Formula, Symmetry, System, Method, Remark, Result
surface decomposition of CH3Cl* to CH3* + Cl* on the Si termination of tetragonal-phase MoSi2(112), -, -, rev-vdW-DF2, not checked against measurements, reaction energy at infinite separation of the adsorbed species -2.36 eV
the reaction Ta(CH3O)2N* + H* → Ta(CH3O)N* + CH3OH* on N-terminated ε-TaN(10-11), -, -, RPBE//rev-vdW-DF2, this method puts whole depositions too far uphill, reaction energy at infinite separation of the adsorbed species 1.68 eV
bare TiN(100), -, "C atom (in C2H6N; bonded to 3 H and N; one of 2 alike) of the adsorbed product of the step Hf(NMe2)4 → Hf(NMe2)3* + NMe2*, coverage 0.86 per nm²", r²SCAN on r²SCAN+rVV10 geometries, the program warned about the relaxation's electronic state; the product may have lower forms, initial-state Bader charge of C (no core hole) 0.44 e; spread of initial-state C 1s binding-energy shifts over like sites (maximum minus minimum) 0.07 eV
SiO2(101) surface (α-cristobalite) bearing 4.9 OH/nm² as single silanols, -, "reaction O-H* + SiMe3(NEt2) → O-SiMe3* + HNEt2 (first ligand exchange), periodic surface cell, 1.63 nm²", r²SCAN+rVV10, the saddle covers only part of the step, "zero-point vibrational energy (ZPVE) correction to the barrier height, measured from the adsorbed state 0.05 eV; ΔE_ZPE of the TS with respect to the separated reactants 0.03 eV"
amorphous In-Ga-Zn-O (In:Ga:Zn = 5:1:3), -, "O atom (bonded to 1 In, 1 Ga and 1 Zn; 3.30 Å from the defect) at an O vacancy (charge +2; the missing O was bonded to 2 In, 1 Ga and 1 Zn; nearest metals In at 2.3 Å, In at 2.3 Å, Zn at 2.5 Å, Ga at 2.9 Å and In at 3.3 Å)", LAK on r²SCAN geometries, such values missed their lab check; a learned potential made the glass; the structure isn't a minimum in HSE06; includes a lasting rearrangement of the glass, NQCC C_Q for ¹⁷O 4.44 MHz
LiRuGa2, Fm-3m, r²SCAN geometry, r²SCAN, -, ballistic conductance per unit area across the (001) plane 0.859 ×10¹⁵ S/m²; ballistic conductance per unit area across the (110) plane 0.855 ×10¹⁵ S/m²; ballistic conductance per unit area across the (111) plane 0.849 ×10¹⁵ S/m²
diamond cubic Si, Fd-3m, "Bi on Si's site next to C on Si's site, charge -1, Cs but nearly C3v symmetry", RPBE at r²SCAN's lattice, -, "average C–Si bond length (3 bonds of the defect C, 64-site supercell, single k-point) 1.910 Å"
rutile titanium(IV) oxide, P4_2/mnm, "Cu at the Ti position, charge state +2, total spin 5/2, approximate point group C1", DD-PBE0 on HSE06 geometries, "a lower, rearranged state exists", summed spin population Σρ(Cu) 1.04 electrons; summed spin population Σρ(O) 4.09 electrons; summed spin population Σρ(Ti) -0.13 electrons
amorphous In-Ga-Zn-O (In:Ga:Zn = 1:1:4), -, "O atom (bonded to 2 In and 2 Zn; 2.99 Å from the defect) at an O vacancy (charge +2; the missing O was bonded to 1 In, 1 Ga and 2 Zn; nearest metals Ga at 2.0 Å, Zn at 2.1 Å, Zn at 2.6 Å, In at 2.7 Å and Zn at 3.2 Å)", HSE06 on r²SCAN geometries, such values missed their lab check; a learned potential made the glass; includes a lasting rearrangement of the glass, NQCC C_Q for ¹⁷O 4.12 MHz
gas-phase reaction CH3CH2I → C2H4 + HI, -, -, transition-state theory on r²SCAN-D4//PBE0-D3(BJ) with Lindemann falloff, the same calculation in ωB97M-V missed its lab check on main-group rates, log10 k (s⁻¹) at 300 °C in 100 Pa N2 -4.6
amorphous Al2O3 with 7.2 OH/nm², -, "reaction O-H* + Mo(NMe2)4 → O-Mo(NMe2)3* + HNMe2 (Mo(NMe2)4 = tetrakis(dimethylamido)molybdenum) at a full inhibitor layer of bis(dimethylamino)dimethylsilane (bound by SiMe2(NMe2)2 + H* → SiC4H12N* + C2H7N; 1.8 per nm²), less one molecule per cell,, simulation cell cross-section 1.11 nm²", optB88-vdW//r²SCAN+rVV10, not checked against measurements; an unconfirmed saddle; one patch of a glass that a learned potential made; the slab has a lower form, "transition-state level, with the zero of energy at the separated reactants -0.99 eV; inhibitor-induced shift in transition-state energy (inhibited minus uninhibited surface, each at its best site) 0.25 eV"
a-Si3N4 with 4.3 NH2/nm² and 4.3 NH/nm², -, "reaction [C11H19O2]* + Hf(NMe2)4 → NMe2* + [C11H19O2]Hf(NMe2)3 (Hf(NMe2)4 = tetrakis(dimethylamido)hafnium) at a full inhibitor layer of 2,2,6,6-tetramethyl-3,5-heptanedione (enol) (bound by Hthd + NH2* → C11H19O2* + NH3; 1.7 per nm²), less one molecule per cell,, simulation cell cross-section 1.16 nm²", rev-vdW-DF2//r²SCAN+rVV10, "not checked against measurements; from a constrained structure, not a true saddle; its edge-sharing tetrahedra may be unusually reactive; one patch of a glass that a learned potential made; other bonds change too; the reference layer relaxed to a lower form; the slab has a lower form", "transition-state level, with the zero of energy at the separated reactants 4.07 eV; surface reaction barrier starting from the adsorbed state 5.00 eV"